Computed values

When HfZr5Rh4Cu2 (space group I4mm, No. 107) (+3% (110) biaxial strain) is calculated with PET-OMat-S (machine-learned potential), the volume is 17.6 Å³ per atom.

We ran PBEsol on InAlGa2S6 (space group Cm, No. 8) and found that its shear modulus (Hill average) is 33.35 GPa, its Young's modulus (Hill average) is 86.28 GPa, its Poisson's ratio (Hill average) is 0.294, its longitudinal speed of sound in a polycrystal is 5.384 km/s and its transverse speed of sound in a polycrystal is 2.910 km/s.